crystal  space group  case  theory  remark  result
W (tungsten)  Im-3m, no. 229  O bound to a monovacancy, O adjacent to 5 W  r2SCAN  -  Bader charge on O -1.22 e; volume of the O atom's Bader basin 9.5 Å3
CF4 adsorbed on Rh(211)  -  -  rev-vdW-DF2  -  longest F-C bond length in the adsorbate 1.34 Å
a-InGaZnO (In:Ga:Zn = 3:1:2)  -  O atom (bonded to 3 In and 1 Zn; 2.76 Å from the defect) at an O vacancy (charge 0; the missing O was bonded to 1 In and 3 Zn; nearest metals In at 1.7 Å, Zn at 2.0 Å, Zn at 2.3 Å, Zn at 2.5 Å and Zn at 3.4 Å)  r2SCAN  such values missed their lab check; a learned potential made the glass; it may ionize in a larger cell  C_Q(¹⁷O) -3.23 MHz; electric-field-gradient (EFG) asymmetry η 0.86
amorphous SiO2 with 4.1 OH per nm²  -  reaction O-H* + HfCl4 → O-HfCl3* + HCl at a full inhibitor layer of dichlorodimethylsilane (bound by SiMe2Cl2 + H* → SiC2H6Cl* + HCl; 2.8 per nm²), less one molecule per cell,, 1.45 nm² cell  optB88-vdW//r²SCAN+rVV10  not checked against measurements; one patch of a glass that a learned potential made; the slab has a lower form  transition-state energy referenced to the reactants at infinite separation -0.30 eV; transition-state energy relative to the adsorbed state 0.66 eV; transition-state energy difference between the inhibited and uninhibited surfaces (inhibited − uninhibited, each at its best site) 0.39 eV; reaction energy before product desorption, relative to the separated reactants -0.48 eV; overall reaction energy, separated reactants to separated products -0.31 eV